DFT results

OH-covered Cu2O(100) (5.6 bridging OH per nm²), a model for native Cu oxide, reaction Ru(EtCp)2 → C14H17Ru* + H* (by C-H scission, and then H2O leaves to the gas; Ru(EtCp)2 = bis(ethylcyclopentadienyl)ruthenium) at a full inhibitor layer of bis(dimethylamino)dimethylsilane (bound by SiMe2(NMe2)2 + H* → SiC4H12N* + C2H7N; 1.4 per nm²), less one molecule per cell,, lateral cell area 1.43 nm², under 10 Pa of gas | transition-state theory on optB88-vdW//r2SCAN+rVV10 (remark: not checked against measurements; with estimated vibrations) | Arrhenius Ea of the reaction from the adsorbed state at 250 °C: 1.59 eV | decadic logarithm of the rate coefficient in s⁻¹ for reaction out of the adsorbed state at 250 °C: -1.7 | log10 of the rate constant of the reverse reaction in s⁻¹ at 250 °C: 11.0 | log10 of the reaction probability at 250 °C: -7.2
O-vacancy defect in a-In-Ga-Zn-O of metal composition In:Ga:Zn = 2:1:3 (atomic), number of atoms: 162, sample index: 2, Fermi level: CBM, reference: ½O2 | HISS (remark: a learned potential made the glass; not checked against measurements; corrected for the glass's own relaxation) | E_f + Em (lowest formation energy, long-range migration barrier), q = +2: 3.80 eV
(0001) surface of β-Si3N4 at initial F and NH coverages of 6.0 and 6.0 nm⁻², respectively, after substitution of 3 F for each of 4.0 N atoms per nm², A = 1.50 nm² per surface cell | r2SCAN+rVV10 (remark: a rebuilt layer, which a real surface needn't reach) | valence band maximum of the slab's upper half relative to vacuum: -7.53 eV | LUMO level of the upper half of the slab relative to vacuum: -2.02 eV
gas-phase reaction HfI4 + cyclo[OSiH2OSiH2OSiH2] → Hf(OSiH2OSiH2OSiH2I)I3, second reactant: a molecular model of a siloxane ring of three Si; surface modeled: silica | PW6B95-D3(BJ)//ωB97X-D3(BJ) (remark: not checked against measurements) | Δ‡H at 298 K (singlet PES, referenced to separated reactants): 45.7 kJ/mol
gas-phase reaction CH3NHCH2CH2N(CH3)CH3 → CH3NHCH2CH2NCH3 + CH3 | optB88-vdW//PBE0-D3(BJ) (remark: not checked against measurements) | enthalpy of reaction at 298 K: 299.5 kJ/mol
borophosphosilicate glass with a 3:2:14 molar ratio of boron to phosphorus to silicon (model composition Si28B6P4O75), reaction P-O + H2O → P-OH + H-O of one molecule with one P-O bond, at one P–O–Si linkage of 122° chosen for a low-energy product, scissile bond 1.58 Å, 4 O around the attacked P, 1 P and 1 Si around the leaving O | transition-state theory on r2SCAN+rVV10 (remark: not checked against measurements; the glass is a bond-switching model; other bonds change too; may be several orders of magnitude too high; no tunnelling or back reaction) | intrinsic rate constant at 25 °C with the molecule in place at the bond (log10 of the value in s⁻¹): -17.8 | log₁₀ of the pseudo-first-order rate constant per bond in s⁻¹, in equilibrium with gas at 1 bar and 25 °C: -17.8
the transition state of the gas-phase ligand exchange Pt(acac)2 + Si2H6 → PtH(acac) + CH3C(O)CHC(CH3)OSiH2SiH3, singlet path, step 1 of 2; acac: acetylacetonate | ωB97X-D3(BJ) | abs(ν_imag): 258 cm-1 | r_Pt–Si (extra reactant–reactant bond): 2.68 Å | Pt-Si Mayer bond order (extra bond between the reactants): 0.25 | Hirshfeld charge of the first reactant fragment: 0.10 e
nickel monoaluminide in Pm-3m, freestanding (100) thin film (t = 0.72 nm), 5 atomic layers, Al-terminated on both sides, ordered N adlayer of 6.1 atoms/nm² on the top surface | PBEsol on rescaled r2SCAN geometries (remark: not checked against measurements) | adsorption energy per N atom relative to ½ N2 (negative = bound, no ZPE): -1.31 eV